Computed values

compound	symmetry	system	method	remark	result
RbHgNO3Cl2	P63/mmc	with the lattice vectors of CsHgNO3Cl2	DFT-r2SCAN	-	average nearest-neighbor distance 1.936 Å; average nearest-neighbor distance at the 12-coordinate Rb site 3.525 Å
Zn3SSeTe	Imm2	-1.5% uniaxial strain parallel to [010]	Stillinger-Weber (force field)	-	total energy per atom referenced to zero strain 1.815 meV atom⁻¹; stress along the uniaxial loading direction (positive for tension) -1.630 GPa
ScInAl2N4	Cmmm	P = 6 GPa	r²SCAN50	-	calculated minimum vertical band gap 6.930 eV
V2Cr3Fe	R-3m	-	optPBE-vdW	-	DOS within ~0.2 eV of EF 1.601 states/eV per atom
MgY2Zn2Cd2	P-1	P-1 configuration, 29% heteroatomic pairs	DFT-r2SCAN	-	DOS within ~0.4 eV of EF 0.566 states/eV per atom; E − E(C2/m ordering) 18.07 meV atom⁻¹
Sr2Ti2Sb2OF2	I4/mmm	-	DFT-PBEsol	-	DOS within ~0.2 eV of EF 0.403 states/eV per atom
HfTi2Te6	P-31m	-2.4% equibiaxial strain in (0001)	r²SCAN+D3(BJ)	-	calculated E_gap 0.00 eV
BaAg2SiO3Se	Cmm2	+1% equibiaxial strain in (100)	DFT-r2SCAN	doubtful	directional harmonic mean hole mass ⟨1/mh*⟩⁻¹ 1.279 m_e
RuIn2	P4/mmm	-	DFT-r2SCAN	-	bulk modulus B0 116 GPa
Sr2CrNbO6	C2/m	magnetic ordering: ferromagnetic	DFT-r2SCAN	-	conduction-band effective mass 0.61 m_e
Pd2Ge	P63/mmc	-	DFT-r2SCAN	-	cell volume per atom 15.0 Å^3/atom
Ba2SrZr3O9	Cmm2	-	vdW-DF-C09	doubtful	conduction-band effective mass 0.48 m_e
Zr3NiO	Cmcm	-0.5% uniaxial strain parallel to [100]	DFT-PBEsol	-	DOS within ~0.2 eV of EF 0.667 states/eV per atom; total energy per atom referenced to zero strain 0.270 meV atom⁻¹; stress along the uniaxial loading direction (positive for tension) -1.121 GPa
Hf6CoGa2	P-62m	P = 12 GPa	DFT-r2SCAN	-	DOS within ~0.2 eV of EF 0.957 states/eV per atom
Ru5CuAl6	Cmmm	-	DFT-r2SCAN	-	formation energy from the elements -0.70 eV per atom
Hf3TaAl2C2	P-3m1	P-3m1 configuration, 17% heteroatomic pairs	PET-OMAD-S (machine-learned potential)	-	polycrystalline shear wave velocity 2.991 km/s; Debye temperature ΘD from the average sound velocity 394.0 K
Ti2I5Br	Amm2	+3% biaxial strain in the (001) plane	HSE06+D3	-	a-axis lattice constant 6.532 Å; unit-cell edge length b 13.16 Å; lattice parameter c 7.095 Å; crystallographic density Dx 4.412 g/cm³; average nearest-neighbor distance 2.693 Å; shortest Br–neighbor distance in the first coordination shell 2.518 Å
Mg4ZnCdO6	C2	-	DFT-PBEsol	-	conduction-band effective mass 0.28 m_e
NbPt4S4Se6	P3m1	-	r²SCAN+D3(BJ)	-	formation energy from the elements -0.57 eV per atom
ZnGaAlS4	I-4	P = 1 GPa	DFT-PBEsol	-	conduction-band effective mass 0.28 m_e
Ta7Ir	Pm-3	-	DFT-PBEsol	-	calculated E_gap 0.00 eV
YHgPb	P63mc	-	DFT-HSE06	-	calculated E_gap 0.00 eV
Ga6P2BiSb3	P3m1	-	vdW-DF-C09	-	cell volume per atom 26.8 Å^3/atom
RbSbF4	C2	-	DFT-r2SCAN	-	calculated E_gap 4.83 eV